Simulation summary

We ran r²SCAN+rVV10 on a single Co adatom on Mg-substituted Al(111) (Mg in 1/4 of the top layer) (remark: the adatom is metastable, as it's lower once it enters or rearranges the surface; functionals disagree on its spin; the added element's arrangement is assumed) and found that its energy change on exchange with a surface atom is -1.197 eV.
When an isolated W adatom on strained Cu(110) (in-plane ε$_{xx}$ = ε$_{yy}$ = −1.5%) is calculated with r²SCAN+rVV10 (remark: the adatom is metastable, as it's lower once it enters or rearranges the surface; the adatom is partly embedded, or the surface buckles under it), the energy change on exchange with a surface atom is -0.595 eV.